{"formula": "Mn₃Fe₄ (0001) surface", "sg": "No. 166", "case": "t_film = 5.6 Å", "xc": "optB86b-vdW", "remark": "doubtful", "D(E) averaged from about 0.2 eV below to about 0.2 eV above EF [states/eV per atom]": 1.008, "spin polarization near EF [%]": -1.96, "largest single-site spin moment (m_max) [Bohr magnetons]": 2.617}
{"formula": "Zn₁₅PS₁₄", "sg": "No. 8", "xc": "PW91", "remark": "doubtful", "largest single-site spin moment (m_max) [Bohr magnetons]": 0.005}
{"formula": "boron carbide (B₁₃C₂)", "case": "neutral B vacancy defect (Vac_B) (next to 2 C), 30-atom host supercell", "xc": "r2SCAN meta-GGA", "D(E) averaged from about 0.4 eV below to about 0.4 eV above EF [states/eV per atom]": 0.131}
{"formula": "CdBiS₂Br", "sg": "No. 12", "xc": "DFT (PBE)", "heat of formation [eV/atom]": -0.61}
{"formula": "TiMnSi2", "sg": "Pmn21", "xc": "DFT (PBEsol)", "magnetic moment per atom [μB/atom]": 0.23}
{"formula": "MoCrAl (110) surface", "sg": "No. 107", "case": "t_film = 4.4 Å", "xc": "r2SCAN meta-GGA", "remark": "doubtful", "work function φ [eV]": 4.81}
{"formula": "InSb", "sg": "No. 205", "xc": "r2SCAN meta-GGA", "D(E) averaged from about 0.4 eV below to about 0.4 eV above EF [states/eV per atom]": 0.105}
{"formula": "TiNbO₄", "sg": "No. 44", "xc": "MACE-MPA-0 (machine-learned potential)", "heat of formation [eV/atom]": -2.86}